VTi3S3Se5 in P3m1, on the lattice of Mo3VS3Se5 by rev-vdW-DF2 => total magnetic moment per atom 0.1 μB per atom
MnFePtNi in P4mm by DFT (LDA) (remark: not the ground state) => total magnetic moment per atom 1.8 μB per atom
Co2GdGe2 in I4/mmm, +1.5% shear strain between [001] and [100] by PBEsol+SOC => total magnetic moment per atom 0.0 μB per atom
Cr5Ir in P4/mmm by DFT-PBEsol => total magnetic moment per atom 0.1 μB per atom
Rh2FeHf3 in P4/mmm, -1.2% biaxial strain in the (001) plane by DFT-r2SCAN (remark: doubtful) => total magnetic moment per atom 0.2 μB per atom
Ni4Pt4RuFe in P4mm by r2SCAN+rVV10 => total magnetic moment per atom 0.8 μB per atom
FeHfF6 in R-3 by DFT-PBEsol => total magnetic moment per atom 0.5 μB per atom
Al2PtRh2IrMn2 in P-4m2, P-4m2 order with 67% unlike pairs by DFT-PBEsol => total magnetic moment per atom 1.1 μB per atom
NpNi2Ge2 in P4/mmm by PBEsol+SOC => total magnetic moment per atom 0.0 μB per atom
BiI3-type FeCl3 by HISS (remark: not the ground state) => total magnetic moment per atom 1.2 μB per atom
Ni2FePt2Si2 in C2/m, spins parallel by HISS (remark: doubtful: the cells may be in different spin or electronic states, so their differences needn't come from the stated change) => total magnetic moment per atom 0.5 μB per atom
BaV2SnO6 in P4/mmm by DFT-r2SCAN => total magnetic moment per atom 0.2 μB per atom
RuTi3 in Fm-3m, at 2.5 GPa by DFT-PBEsol => total magnetic moment per atom 0.0 μB per atom
stannite-type InMn2CuSe4 in I-42m by DFT (LDA) => total magnetic moment per atom 0.0 μB per atom
NiPd4In in Cmmm, at 6 GPa by DFT-PBEsol => total magnetic moment per atom 0.1 μB per atom
TiCu2O4 in Fd-3m by DFT-r2SCAN => total magnetic moment per atom 0.3 μB per atom
FeCoGa in I4mm by DFT-HSE06 => total magnetic moment per atom 1.5 μB per atom
VNaO2 in P2/c by DFT-HSE06 => total magnetic moment per atom 0.0 μB per atom
Pt3VSe4Te4 in P3m1, spins ferromagnetic by r2SCAN+D3(BJ) => total magnetic moment per atom 0.1 μB per atom
V5Ba5O14 in P-3m1, at 8 GPa by DFT-r2SCAN => total magnetic moment per atom 0.3 μB per atom
tetrataenite (NiFe) by DFT-PBEsol => total magnetic moment per atom 1.6 μB per atom [measured: Fe0.5Ni0.5 (alloy, Fm-3m): saturation moment per atom = 1.56 μB (single crystal, 300 K, disordered, volume magnetization)]
Bi2MnBaO8 in C2/m by DFT-r2SCAN => total magnetic moment per atom 0.2 μB per atom
CrLiTe2 in P-3m1, spins parallel by LDA+U => total magnetic moment per atom 0.8 μB per atom
VTaSi3C5 in Cm by DFT-PBEsol => total magnetic moment per atom 0.0 μB per atom
NiWO4 in P2/c by PBEsol+SOC => total magnetic moment per atom 0.3 μB per atom
V3YNaO8 in P3m1 by PBE+U => total magnetic moment per atom 0.2 μB per atom
Mn2Cd2SSe3 in P1 by DFT-HSE06 => total magnetic moment per atom 0.0 μB per atom
MnCu4Hg5 in P4/mmm, +1.2% biaxial strain in the (001) plane by OFR2 => total magnetic moment per atom 0.4 μB per atom
ZnPt5Fe2 in I4/mmm, spins alternating (100) planes by DFT-HSE06 => total magnetic moment per atom 0.0 μB per atom
IrBaF6 in R-3m by DFT-HSE06 => total magnetic moment per atom 0.1 μB per atom
AlFe3 in I4/mmm, -2% biaxial strain in the (001) plane by DFT-r2SCAN => total magnetic moment per atom 1.8 μB per atom [measured: unstrained AlFe3 (Fm-3m): saturation moment per atom = 1.3 μB]
Al4NiCoIr2 in P4mm by DFT-r2SCAN => total magnetic moment per atom 0.1 μB per atom